Formula; Symmetry; experimental value; Method; Result
monoclinic P; P2/m, No. 10; P (black phosphorus, Cmce): hole mass = 0.166 m_e (single crystal, cyclotron mass, field perpendicular to bc plane, 10.4 meV, cyclotron resonance); r2SCAN+rVV10; "hole mass (at 5° from the normal to the bc plane) 0.17 m_e; hole mass (at 5° from c) 1.1 m_e; hole mass (along b) 1.9 m_e"
trigonal RbBiCoF₆; P3, No. 143; -; r2SCAN+U shifted to the HSE06 gap; "refractive index at 589 nm (across c) 1.61; refractive index at 589 nm (along c) 1.55"
monoclinic Tl₂BiFeO₆; C2/c, No. 15; -; r2SCAN+U; "electron mass (along b) 1.5 m_e; electron mass (normal to the ab plane) 2.0 m_e; electron mass (along a) 5.8 m_e"
orthorhombic RbCuMgS₂; Cmme, No. 67; -; r2SCAN+rVV10; "mean Bader basin volume (Rb) 27.7 Å³; mean Bader basin volume (Cu) 17.9 Å³; mean Bader basin volume (Mg) 6.0 Å³; mean Bader basin volume (S) 33.5 Å³"
cubic BaSrZrNbO₆; F4̄3m, No. 216; -; r²SCAN; "absorption of a small sphere in water (400 to 700 nm) 2.6 μm²/μm³; absorption of a small sphere in water (700 to 1350 nm) 34 μm²/μm³"
CaAcOsO6; P312; -; r²SCAN; "nearest neighbours (Os–O) 1.88 Å; nearest neighbours (Ca–O) 2.29 Å; nearest neighbours (Ac–O) 2.52 Å"
PaSeSBr; P3m1; -; r2SCAN+rVV10; "mean Bader basin volume (Pa) 19.6 Å³; mean Bader basin volume (Se) 34.0 Å³; mean Bader basin volume (S) 24.3 Å³; mean Bader basin volume (Br) 38.1 Å³"
SmB6O8[B(OH)3](OH)5; P-1; -; r2SCAN+rVV10; "nearest neighbours (H–O) 0.97 Å; nearest neighbours (B–O) 1.35 Å; nearest neighbours (Sm–O) 2.39 Å"
triclinic C₂₆H₃₂F₂S₂; P1̄, No. 2; -; r2SCAN+rVV10; "nearest neighbours (C–H) 1.08 Å; nearest neighbours (C–F) 1.35 Å; nearest neighbours (C–C) 1.37 Å; nearest neighbours (C–S) 1.71 Å"
orthorhombic ScZr₂NiIr₂Al₃; Amm2, No. 38; -; r²SCAN; "plasma frequency 3.99 eV; rms Fermi velocity 4.20 ×10⁵ m/s; resistivity times mean free path 14.7 ×10⁻¹⁶ Ω m²; lowest plasma frequency 2.42 eV; highest plasma frequency 5.88 eV; resistivity times mean free path along best axis 7.52 ×10⁻¹⁶ Ω m²"
monoclinic Ba₂ZnSi₂O₇; C2/c, No. 15; -; r²SCAN; "electrons per atom (filled shells, O 2p) 5.3; band centre from the valence band top (filled shells, O 2p) -2.23 eV"
monoclinic Ba₃O₂Cl₂; C2/m, No. 12; -; r2SCAN + spin-orbit coupling; "valence spin splitting 0.00 meV; valence spin splitting coefficient α 0.00 eV Å; conduction spin splitting 0.00 meV; conduction spin splitting coefficient α 0.00 eV Å"
tetragonal Sr₂MgZn₃Al₄; P4̄m2, No. 115; -; r²SCAN; "shear modulus 34.0 GPa; Young's modulus 84.3 GPa; Poisson ratio 0.24; density 3.87 g/cm³; hydrostatic bulk modulus 54.0 GPa; universal anisotropy index 0.61"
K2LiEuCl6; Fm-3m; -; r2SCAN+rVV10; "nearest neighbours (Li–Cl) 2.49 Å; nearest neighbours (Eu–Cl) 2.65 Å; nearest neighbours (K–Cl) 3.63 Å"
rhombohedral Bi₆GeTe₁₀; R3̄m, No. 166; -; r2SCAN+rVV10; "gap slope with pressure -133 meV/GPa; calculated gap slope with log volume 3.86 eV; calculated least direct gap slope with log volume 3.86 eV; hydrostatic bulk modulus 29.1 GPa"
cubic TiV₂O₄; Fd3̄m, No. 227; -; r²SCAN; Curie Weiss temperature -1270 K